Task: estimate the PBEsol result for the band of the Si-O stretch of OH bonded to Si (mixed with the motion of the slab's own bonds; one mode per cell) at the reacting site before the step O-HfCl3* + H2S → O-HfCl2(SH)* + HCl (earlier: HfCl4 binds at O-H and loses Cl as HCl) on α-cristobalite SiO2(101) with 4.9 single silanols per nm² (1.6 nm² cell) (remark: not checked against measurements).
Answer: infrared intensity per cell for polarization perpendicular to the surface 2.5 km/mol